Calculated properties

DFT (r2SCAN) predicts that a Ga atom (bonded to 5 O; 2.33 Å from the defect) at interstitial H (charge -1; as a hydroxyl; nearest metals Ga at 2.3 Å, In at 2.8 Å, In at 2.9 Å, In at 3.2 Å and In at 3.3 Å) in InGaZnO4 in the amorphous phase (remark: such values missed their lab check; a learned potential made the glass; it may ionize in a larger cell; metals trap two of the electrons, and in HSE06 such forms are almost never as stable as charge +1) has a ⁷¹Ga quadrupolar coupling constant C_Q of -12.8 MHz and a η (EFG) of 0.40.